First-principles data

Rb6H4IBr (C2/m) by PBEsol (remark: without LO-TO splitting) => highest phonon wavenumber at q = 0 (without LO–TO splitting) 652 cm⁻¹
TiRhCuSi2 (I-4m2) by r2SCAN => electronic density of states near the Fermi level (within about 0.2 eV) 0.424 states/eV per atom, unscreened plasma energy averaged over polarisation directions 2.997 eV, in-plane Drude plasma frequency 2.942 eV, ωp ∥ c 3.104 eV, directionally averaged resistivity–mean free path product 19.45 10⁻¹⁶ Ω m², ρλ figure of merit for basal-plane transport 18.67 10⁻¹⁶ Ω m²
Pb2HfSiO8 (#119) by AM05 (remark: doubtful: it includes the strain energy of another functional's geometry) => enthalpy of formation -1.75 eV/atom
AgPtNb6 (#200) by HSE06 (remark: doubtful: it includes the strain energy of another functional's geometry) => enthalpy of formation -0.15 eV/atom
AlAu2Hf (#194) by PBEsol (remark: without LO-TO splitting) => highest phonon wavenumber at q = 0 (without LO–TO splitting) 293 cm⁻¹
carbon oxysulfide (COS) (#160), at 4.5 GPa by LDA => minimum optical phonon frequency ω_min at the Γ point (imaginary modes negative) 179.5 cm⁻¹
Zn4SSe3 (I-42m) by WC => computed minimum direct band gap 1.323 eV
SnHfCa2O6 (#12), on the lattice of Sr2HfSnO6 by PBEsol (remark: without LO-TO splitting) => highest phonon wavenumber at q = 0 (without LO–TO splitting) 709 cm⁻¹